Calculations on a neutral Zr interstitial in Zr2N2S (P63/mmc) (40-atom cell) with PBE (remark: doubtful) yield a total magnetic moment per cell of 0.174 μB and a largest single-site spin moment (m_max) of 0.050 μB.

With PBE, we obtain for ordered Mg0.75Cd0.25O (C2/m, No. 12) a volumetric mass density of 4.888 g/cm^3, a nearest-neighbor distance averaged over all atoms of 2.165 Å and a mean interatomic distance between cadmium and its 6 nearest neighbouring atoms of 2.356 Å.

With r2SCAN+rVV10, we obtain for a Hf substitutional on Zr (HfZr) in Zr2N (P42/mnm, No. 136) (1/16 substitution) (remark: doubtful: it includes the strain energy of another functional's geometry) a substitution energy of 0.01 eV.

In experiments on PdSb2 (Pa-3), a = 6.452 Å (pyrite type). With PBEsol, we obtain for pyrite-type PdSb2 a lattice parameter along the a axis of 6.461 Å.

Calculations on the alpha-Fe (111) surface (5.6 Å thick film) with optB88-vdW yield a mean density of states in a window of roughly ±0.2 eV centred on EF of 1.517 states/eV per atom, a spin polarisation near the Fermi level of 4.59 % and a largest single-site spin moment (m_max) of 2.820 μB.

Calculations on ordered InP0.5Sb0.5 (P3m1, No. 156) with PET-OMat-S (machine-learned potential) yield a volume per atom of 31.4 A^3/atom.

With PBE, we obtain for Cd2Zn3S4Se (R3m, No. 160) a lowest q = 0 optical phonon frequency ν_opt (minus sign if imaginary) of 33.54 cm^-1.

Calculations on the (010) surface of Ca2Ge (Pnma) (7.2 Å film) with r2SCAN yield a surface energy σ of 0.86 J/m^2.